Task: estimate the optB86b-vdW on r2SCAN geometries result for Na migration by the vacancy mechanism in NbB2 [P6/mmm] (on Nb's site, paired with a vacancy of Nb) (remark: the same calculation in r2SCAN missed its lab check).
Answer: activation energy for diffusion with a frozen-in vacancy concentration 6.25 eV

Task: estimate the optB86b-vdW on r2SCAN geometries result for K diffusing by the vacancy mechanism in NbN [P-6m2] (on the Nb sublattice, in a pair with one Nb vacancy) (remark: the same calculation in r2SCAN missed its lab check; a structure wasn't relaxed in its final electronic state).
Answer: activation energy for diffusion with a frozen-in vacancy concentration 2.28 eV

Task: estimate the RPBE on r2SCAN geometries result for Bi migration by the vacancy mechanism in CuAl2 [I4/mcm] (on Al's site, paired with a vacancy of Al) (remark: the same calculation in r2SCAN missed its lab check; an upper bound).
Answer: activation energy for diffusion with a frozen-in vacancy concentration 0.39 eV

Task: estimate the RPBE on r2SCAN geometries result for Li diffusing by the vacancy mechanism in Ru2Al3 [I4/mmm] (on the Ru sublattice, in a pair with one Ru vacancy) (remark: the same calculation in r2SCAN missed its lab check; an upper bound).
Answer: activation energy for diffusion with a frozen-in vacancy concentration 2.66 eV